6-atom In cluster on Ru(0001), with a full layer of H in fcc hollows, unreacted with the surface by RPBE (remark: the same calculation in r2SCAN+rVV10 missed its lab check; a larger cell may hold a lower, longer shape) => energy of the heaped or upright form less the flat-lying form 0.19 eV
Cu_6 cluster on a 1T-SnS<sub>2</sub> monolayer, unreacted with the surface by HSE06+D3(BJ)//r2SCAN+rVV10 (remark: the same calculation in r2SCAN+rVV10 missed its lab check; a larger cell may hold a lower, longer shape; rests on an intact structure that is metastable against reacting with the surface; the flat form isn't level) => energy of the heaped or upright form less the flat-lying form -0.65 eV
clean TiN(100) surface with an adsorbed In_6 cluster, unreacted with the surface by RPBE (remark: the same calculation in r2SCAN+rVV10 missed its lab check; a larger cell may hold a lower, longer shape) => energy of the heaped or upright form less the flat-lying form 0.05 eV
6-atom tungsten nucleus on the clean monoclinic HfO<sub>2</sub>(-111) surface, unreacted with the surface by rev-vdW-DF2 (remark: the same calculation in r2SCAN+rVV10 missed its lab check; the program warned about an electronic state) => energy of the heaped or upright form less the flat-lying form -1.38 eV
3-atom cobalt cluster on the bare (0001) face of β-Si<sub>3</sub>N<sub>4</sub>, unreacted with the surface by rev-vdW-DF2 (remark: the same calculation in r2SCAN+rVV10 missed its lab check; a much lower form may have been missed; the surface is metastable, as it has a lower form) => energy of the heaped or upright form less the flat-lying form 2.97 eV
Mg_4 cluster on monolayer WSe<sub>2</sub>, unreacted with the surface by PBEsol (remark: the same calculation in r2SCAN+rVV10 missed its lab check) => energy of the heaped or upright form less the flat-lying form 0.03 eV
Mo6 cluster adsorbed on the bare theta-TaN(0001) surface with Ta termination, unreacted with the surface by RPBE (remark: the same calculation in r2SCAN+rVV10 missed its lab check; a larger cell may hold a lower, longer shape) => energy of the heaped or upright form less the flat-lying form 0.78 eV
cluster of 5 Ta atoms on the bare (0001) surface of α-Al<sub>2</sub>O<sub>3</sub>, unreacted with the surface by r2SCAN+rVV10 (remark: this method missed its lab check; the flat form isn't level) => energy of the heaped or upright form less the flat-lying form 0.02 eV
Ir_5 on low-temperature (α) cristobalite SiO<sub>2</sub>(101), 4.9 F·nm⁻², unreacted with the surface by r2SCAN+rVV10 (remark: this method missed its lab check; a lower flat form between the capping groups may have been missed; the program warned about an electronic state; the flat form may be barely stable, or a saddle; the flat form isn't level) => energy of the heaped or upright form less the flat-lying form -1.57 eV
Ru_5 cluster on a 1T-PtSe<sub>2</sub> monolayer, unreacted with the surface by r2SCAN+rVV10 (remark: this method missed its lab check; rests on an intact structure that is metastable against reacting with the surface; the flat form isn't level) => energy of the heaped or upright form less the flat-lying form -0.78 eV
adsorbed Cu cluster of size n = 2 on Ir(111), unreacted with the surface by RPBE (remark: the same calculation in r2SCAN+rVV10 missed its lab check) => energy of the heaped or upright form less the flat-lying form 1.69 eV
a 2-atom Mg cluster on graphene, unreacted with the surface by r2SCAN+rVV10 (remark: this method missed its lab check) => energy of the heaped or upright form less the flat-lying form 0.04 eV